DFT results

transition-state theory on rev-vdW-DF2//r2SCAN+rVV10 run on bare (100) face of copper, reaction Hf(NMe2)4 → Hf(NMe2)3* + NMe2* (Hf(NMe2)4 = tetrakis(dimethylamido)hafnium) at a full inhibitor layer of butanethiol (bound by BuSH → C4H9S* + ½ H2; 5.9 per nm²), surface cell area 1.01 nm², p = 10 Pa (remark: not checked against measurements; a surface atom is drawn up, over an unknown barrier; from a constrained structure, not a true saddle; its electronic state is in doubt; the final products' energy is unknown; with estimated vibrations) finished: common logarithm of the net per-site reaction rate in s⁻¹ at 150 °C, competition from other reactions ignored = -44.1, common logarithm of the net per-site reaction rate in s⁻¹ at 250 °C, competition from other reactions ignored = -36.7, common logarithm of the net per-site reaction rate in s⁻¹ at 350 °C, competition from other reactions ignored = -31.6
transition-state theory on rev-vdW-DF2//r2SCAN+rVV10 run on bare (0001) face of ruthenium, reaction CCTBA → C12H9Co2O6* + H* (by C-H scission; CCTBA = dicobalt hexacarbonyl tert-butylacetylene) at a full inhibitor layer of aniline (bound by aniline → C6H6N* + ½ H2; 1.9 per nm²), surface cell area 1.57 nm², p = 10 Pa (remark: not checked against measurements; from a constrained structure, not a true saddle; other bonds change too; the inhibitors move aside, over an unknown barrier; the top may be a constrained point on the way into the layer; with estimated vibrations) finished: common logarithm of the net per-site reaction rate in s⁻¹ at 150 °C, competition from other reactions ignored = 2.5, common logarithm of the net per-site reaction rate in s⁻¹ at 250 °C, competition from other reactions ignored = 1.0, common logarithm of the net per-site reaction rate in s⁻¹ at 350 °C, competition from other reactions ignored = 0.0